Simulation summary

[DD-RSH-CAM] GaBiO3 (R3c): computed energy gap = 5.1 eV
[ωB97X] Ca5AsP7 (Cm): computed energy gap = 6.3 eV
[N12-SX] As2Se3 (R-3m): computed energy gap = 0.9 eV; vs measured: As2Se3 (amorphous): optical gap = 1.73 eV (optical absorption and reflectivity)
[HSE] CdFr2Te2 (Ibam), fixed Fr2ZnTe2 cell: computed energy gap = 2.5 eV
[HSE06+D3(BJ)] NbS2 (niobium disulfide) (R-3m), (0001) biaxial strain, ε = -1%: computed energy gap = 0.0 eV; vs measured: unstrained NbS2 (phase not stated): band gap = 0 eV (a metal, no gap)
[HSE] Ga2Na6As3P (Cm), fixed Na6Al2As3P cell: computed energy gap = 1.5 eV
[GAM] Pd2NbTi3 (P4/mmm): computed energy gap = 0.0 eV
[r²SCAN] ZrCu2Te3 (C2/m), under an applied pressure of 2 GPa: computed energy gap = 0.0 eV
[r2SCAN+rVV10] Ni4Cr (I4/m), fixed WNi4 cell: computed energy gap = 0.0 eV
[HSE] Sn3Zr5O16 (P1): computed energy gap = 4.4 eV
[mBEEF] K2PBr5 (I4mm), on the lattice of K2PCl5: computed energy gap = 2.6 eV
[optB88-vdW] wurtzite AlN (P63mc), +2.25% shear strain between [0001] and [11-20]: computed energy gap = 4.3 eV; vs measured: unstrained AlN (hexagonal, P63mc): band gap = 6.0 eV
[HSE] In4Sb3P (Cm), fixed In4As3P cell: computed energy gap = 0.8 eV
[HSE12s] Pd5Hf (Cmmm): computed energy gap = 0.0 eV
[optB86b-vdW] BaIn2P2 (P63/mmc) (remark: doubtful: the gap is so narrow that the bands may be crossed or inverted): computed energy gap = 0.0 eV
[HSE] TiO2 (titanium dioxide) (Pna21): computed energy gap = 5.0 eV; vs measured: TiO2 (phase not stated): band gap = 3.0 eV (298 K)